Crystal	System	Functional	Remark	net growth per cycle (GPC) of Ir at 100 °C [atoms/nm²]	net growth per cycle (GPC) of Ir at 200 °C [atoms/nm²]
thermal ALD of Ir on Ir(111) from Ir(CH2CHCH2)(CO)3, then O2, then H2	doses: 10 Pa for 2 s then 100 Pa for 10 s then 100 Pa for 10 s, with 5 s purges	a mean-field microkinetic model on RPBE//rev-vdW-DF2 (worse than guessing on published processes)	this model missed its lab check; the model has no sink for the precursor's carbon, so any that stays limits growth; etching, with solid C favoured; that may be false, as this functional puts deposition too far uphill; etching may be this functional's error	-38	-1300